Cu1 Hf1 Na1 Se3 (space group Pnma) was studied in r2SCAN meta-GGA, where its elongation of the Wulff shape equals 1.15, its flatness of the equilibrium crystal habit equals 1.7, its surface area fraction of the dominant form on the equilibrium crystal shape equals 32 %, its average surface energy of the equilibrium crystal shape equals 0.398 J m⁻², its formation energy of a 5-nanometer particle equals -1.155 eV atom⁻¹ and its sphericity of the equilibrium crystal shape equals 0.88. Within r2SCAN meta-GGA, L12 Ni₃Ga is found to have a net transport spin polarization along the majority-spin direction of 5 %, a minimum plasma frequency over all directions of 4.35 eV, a highest Drude plasma frequency along any direction of 4.35 eV, a ρ0λ of 11.7 10⁻¹⁶ Ω m², a resistivity times electron mean free path along the axis where the product is smallest of 11.7 10⁻¹⁶ Ω m² and a resistivity times electron mean free path along the axis where the product is largest of 11.7 10⁻¹⁶ Ω m². Ge1 Lu4 Se3 (space group I4/mmm) was studied in r2SCAN meta-GGA, where its cell volume per atom equals 22.6 Å3/atom. Within HSEsol, Cd8GeSi8Sb15 (space group C2) is found to have a magnetic moment of 0.00 μ_B/atom. Within r2SCAN+rVV10, Pd2 Se3 Tl1 (space group P-3m1) is found to have a magnetic moment of 0.00 μ_B/atom. Ir1 Os1 Sc2 (space group Fm-3m) was studied in r2SCAN meta-GGA, where its mass per unit volume equals 11.92 g/cm³, its energy above the convex hull of competing phases equals 15 meV per atom, its cohesive energy per atom equals 6.60 eV atom⁻¹ and its D(EF) equals 0.47 per eV per atom. C1 Lu2 Te1 (space group P6₃/mmc) was studied in r2SCAN+rVV10, where its shear modulus equals 72 GPa and its modulus of elasticity equals 175 GPa. Within r2SCAN meta-GGA, a (102)-oriented surface of lithium aluminum telluride (LiAlTe₂) (space group I-42d) is found to have a surface energy per unit area of 0.42 J m⁻².